When LaNb2O8Y (C2) (shear strain of +6.75% between the [100] and [010] directions) is calculated with PBE0@PBE, the calculated energy band gap is 6.34 eV.

We ran vdW-DF-cx on RuSi2 (Fm-3m) and found that its atomic volume is 15.3 A^3/atom.

We ran PBEsol on Cd3HgZnTe5 (Cm) and found that its atomic volume is 32.9 A^3/atom.

We ran PBE+D3 on AlB3N4 (Imm2) and found that its electron band mass is 0.65 mₑ.

We ran GLLB-SC on GeSi2 (I-4m2) ([001] axis strained uniaxially by +2%) and found that its electron band mass is 0.28 mₑ.

We ran r²SCAN+D3(BJ) on Ca3P2 (P-3m1) and found that its calculated energy band gap is 1.68 eV.

We ran GFN1-xTB (tight binding) on GeBi4Te7 (P-3m1) (at 2 GPa) and found that its atomic volume is 28.2 A^3/atom.

We ran AM05 on CsRbBr2 (P4/mmm) and found that its electron band mass is 0.33 mₑ.

We ran PBEsol on MgZn2SeTe2 (Imm2) (-1.6% biaxial strain in the (001) plane) and found that its ΔE vs. the undeformed cell is 2.752 meV per atom and its mean in-plane stress (negative in compression) is -0.984 GPa.

We ran PBEsol on Ge3Sn3N8 (Pm) and found that its calculated energy band gap is 0.70 eV.

When AgOSSc (I-4m2) (lattice parameters set to ErAgOS values) is calculated with PBE, the average nearest-neighbor distance is 2.385 Å and the average distance from the Sc site to its first coordination shell is 2.479 Å.

We ran GFN1-xTB (tight binding) on ordered In0.5Ga1.5O3 (R3) (+1.2% (0001) biaxial strain) and found that its mean in-plane stress (negative in compression) is 3.061 GPa.